{"formula": "sphalerite ZnSe", "case": "vacancy-In pair (VSe–InZn), charge -1, atom: Se with 3 Zn at 2.44 to 2.45 Å and 1 In at 2.79 Å, 2.5 Å from the defect", "xc": "HSE06 ΔSCF on r2SCAN geometries", "remark": "such values missed their lab check, which had only other elements", "change in selenium 3d binding energy from its perfect-crystal value [eV]": -0.57}
{"formula": "2H-WSe2", "sg": "P63/mmc", "case": "Nb on W's site next to a vacancy of Se, 2H polytype, at the measured lattice, charge -1, atom: Se with 2 W at 2.50 Å and 1 Nb at 2.54 Å, 2.5 Å from the defect", "xc": "r2SCAN ΔSCF", "remark": "such values missed their lab check, which had only other elements", "change in selenium 3d binding energy from its perfect-crystal value [eV]": -0.73, "initial-state contribution to the Se 3d core-level shift relative to the perfect crystal [eV]": -0.73, "screening contribution to the Se 3d binding-energy shift with respect to the pristine crystal [eV]": 0.00}
{"formula": "zinc-blende InP", "case": "H-Se pair (H_{i}–Se_{P}), charge 0, atom: Se with 4 In at 2.68 to 3.13 Å, part of the defect", "xc": "r2SCAN ΔSCF", "remark": "such values missed their lab check, which had only other elements; one k-point can split like atoms by about 0.3 eV", "Se 3d core-level binding energy shift relative to substitutional Se on the P site in charge state +1 [eV]": -0.51, "initial-state contribution to the Se 3d core-level shift relative to substitutional Se on the P site in charge state +1 [eV]": -0.51, "Se 3d XPS shift due to final-state effects (referenced to selenium substituting for phosphorus in the +1 charge state) [eV]": 0.00}
{"formula": "ZB GaAs", "case": "vacancy-Se pair (VGa–SeAs), charge -2, atom: Se with 3 Ga at 2.48 Å, part of the defect", "xc": "r2SCAN ΔSCF", "remark": "such values missed their lab check, which had only other elements; one k-point can split like atoms by about 0.3 eV", "Se 3d core-level binding energy shift relative to substitutional Se on the As site in charge state +1 [eV]": -1.19, "initial-state contribution to the Se 3d core-level shift relative to substitutional Se on the As site in charge state +1 [eV]": -1.27, "Se 3d XPS shift due to final-state effects (referenced to selenium substituting for arsenic in the +1 charge state) [eV]": 0.08}